First-principles data

MnP-type MoAs was studied in PBEsol, where its bulk modulus K equals 192 GPa.
Within r2SCAN, PtBi3 (space group No. 204) is found to have a bulk modulus K of 73 GPa.
Within r2SCAN+rVV10, Ti2SnO6 (space group P-31m) is found to have a bulk modulus K of 227 GPa.
Within r2SCAN+rVV10, Li17Ag3Sn6 (space group P31m) is found to have a bulk modulus K of 30 GPa.
Li2Ag5Cd (space group No. 55) was studied in r2SCAN, where its bulk modulus K equals 73 GPa.
Within r2SCAN, YBi2O4Cl (space group No. 123) is found to have a bulk modulus K of 77 GPa.
Zr2TcCo (space group No. 225) was studied in r2SCAN, where its bulk modulus K equals 158 GPa.
DyWB4 (space group No. 55) was studied in r2SCAN+rVV10, where its bulk modulus K equals 236 GPa.
Within r2SCAN+rVV10, Zr3BeP2 (space group No. 62) is found to have a bulk modulus K of 157 GPa.
Rb2MgCl4 (space group I4/mmm) was studied in r2SCAN, where its bulk modulus K equals 24 GPa.
Mg5Ta3N8 (space group R-3m) was studied in r2SCAN+rVV10, where its bulk modulus K equals 216 GPa.
Within PBEsol, Ir3Zn (space group No. 166) is found to have a bulk modulus K of 301 GPa.
Within r2SCAN, AlTaO4 (space group No. 12) is found to have a bulk modulus K of 202 GPa.
Within r2SCAN+U, Mn13Ga4Ge2Sb2O28 (space group C2/m) is found to have a bulk modulus K of 137 GPa.
Li2CdTiO4 (space group I-42m) was studied in r2SCAN, where its bulk modulus K equals 72 GPa.
Within r2SCAN, Li2NiGa (space group No. 216) is found to have a bulk modulus K of 73 GPa.
BaPb2Bi2 (space group No. 166) was studied in r2SCAN+rVV10, where its bulk modulus K equals 32 GPa.
LiIr2O6 (space group No. 150) was studied in r2SCAN, where its bulk modulus K equals 210 GPa.
clinopyroxene ZnSiO3 was studied in r2SCAN+rVV10, where its bulk modulus K equals 98 GPa. In the lab, it shows a bulk modulus of 75 GPa (clinopyroxene HT-C2/c).
M-YTaO4 was studied in r2SCAN, where its bulk modulus K equals 163 GPa.
Within PBEsol, Ti2PtN (space group No. 63) is found to have a bulk modulus K of 235 GPa.
Within r2SCAN, Nd2CuSnO6 (space group No. 11) is found to have a bulk modulus K of 159 GPa.
HfTiN2 (space group No. 166) was studied in r2SCAN+rVV10, where its bulk modulus K equals 280 GPa.
Within r2SCAN, Li3Pd2Ga (space group No. 141) is found to have a bulk modulus K of 75 GPa.